Computed values

Formula	Symmetry	Case	Theory	(S²σ/τ)_max at T = 300 K [×10¹⁰ W/(m K² s)]	(S²σ/τ)_max at T = 600 K [×10¹⁰ W/(m K² s)]	(S²σ/τ)_max at T = 900 K [×10¹⁰ W/(m K² s)]
TaRhGe	Pnma, #62	CB electrons	HSE06 + SOC	1.5	3.0	2.9